Computed values

crystal	system	theory	remark	surface energy σ (mean of both faces, relative to the crystal and free H2O at 0 K) [J/m²]
free-standing (001) slab of monoclinic (P21/c) Hf0.5Zr0.5O2 with 2 cation layers	2 H2O adsorbed on each side of the slab per 27 Å² cell, alternating Hf and Zr cation planes	r2SCAN on r2SCAN+rVV10 geometries	the same calculation in r2SCAN+rVV10 missed its lab check	-0.09